DFT results

DFT (r2SCAN) predicts that SrLaPd2P2 in P-3m1 has a reflection dip wavelength λ_dip of 430 nm and a R at the reflectance dip of 30 %.

DFT (r2SCAN) predicts that Na2Be2Si3O9 in Pnma has an average Bader volume per Na atom of 9.5 Å^3, an average Bader volume per Be atom of 1.4 Å^3, an average Bader volume per Si atom of 2.8 Å^3 and an average Bader volume per O atom of 17.2 Å^3.

DFT (r2SCAN) gives PdPt15Cu4 in P4/mmm, #123 a ρλ figure of merit along the worst transport axis of 10.5 ×10⁻¹⁶ Ω m².

DFT (r2SCAN) predicts that NiPtP in P2_1/m, #11 has an unscreened plasma frequency of 5.08 eV, a √⟨v_F²⟩ of 5.69 ×10⁵ m/s, a ρλ of 11.2 ×10⁻¹⁶ Ω m², a plasma frequency along the direction where it is lowest of 4.37 eV, a maximum plasma frequency of 5.87 eV and an electrical resistivity times electron mean free path (ρ·λ) for transport along the best axis of 8.82 ×10⁻¹⁶ Ω m².

r²SCAN+rVV10 gives NaYTeSe in R3m a calculated band-gap energy of 1.59 eV.

DFT (r2SCAN) gives Ca13Y6F43 in R3 an average Bader volume per Ca atom of 11.5 Å^3, an average Bader volume per Y atom of 12.2 Å^3 and an average Bader volume per F atom of 13.2 Å^3.

DFT (r2SCAN) gives Sr2Cu3AuSn4 in P-4m2, #115 an ε2 at 0.5 eV excluding the intraband (Drude) term of 54, an ε2 at 0.75 eV excluding the intraband (Drude) term of 35, an ε2 at 1 eV excluding the intraband (Drude) term of 18, an ε2 at 1.25 eV excluding the intraband (Drude) term of 23, an ε2 at 1.5 eV excluding the intraband (Drude) term of 15 and an ε2 at 2 eV excluding the intraband (Drude) term of 8.5.

r²SCAN shifted to the HSE06 gap predicts that La6ReO12 in R-3, #148 has a n⊥c (λ = 589 nm) of 2.14 and an index of refraction for c-polarized light (589 nm) of 2.09.

DFT (r2SCAN) gives AmMoN3 in C2/c, #15 a net spin magnetic moment including spin–orbit interaction of 5.84 μB per formula unit.

DFT (r2SCAN) predicts that Y2Ru2Ge2C in C2/m, #12 has a CIELAB lightness L* of 73, a CIELAB red-green coordinate a* of 0.00, a CIELAB b* of 2 and a metric chroma C*ab of 2.

DFT (r2SCAN) gives SrAlSiH in P3m1, #156 a magnitude of e²qQ/h at the H site of 0.031 MHz and a highest zero-field quadrupole resonance frequency of the H nuclei of 0.023 MHz.

r²SCAN shifted to the HSE06 gap gives Na3VO4·3H2O in R3, #146 an absorption threshold for vertical transitions at α = 1 μm⁻¹ of 5.73 eV, a calculated offset of the absorption onset above the band gap of 0.02 eV, an absorption threshold for vertical transitions at α = 10 μm⁻¹ of 5.76 eV, an α at 589 nm (direct transitions only) of 0.00 per μm and a theoretical maximum power conversion efficiency of a 0.5 μm thick solar cell from direct absorption of 0.0 %.

DFT (r2SCAN) gives Mg2Au4Al3 in Cmce, #64 an E_form of -0.47 eV atom⁻¹.

DFT (r2SCAN) predicts that Ba2NiRh3Sn4 in P-4m2, #115 has an average Bader volume per Ba atom of 25.3 Å^3, an average Bader volume per Ni atom of 17.6 Å^3, an average Bader volume per Rh atom of 23.9 Å^3 and an average Bader volume per Sn atom of 23.1 Å^3.

DFT (r2SCAN) gives Pd7Pt3 in C2/m a Pd 4d partial density of states at the Fermi level per eV per Pd atom of 1.34 and a Pt 5d partial density of states at the Fermi level per eV per Pt atom of 1.51.

r²SCAN+rVV10 predicts that CsK3Br4 in Cmmm, #65 has a nearest-neighbour bond length d(K–Br) of 3.23 Å and a nearest-neighbour bond length d(Cs–Br) of 3.49 Å.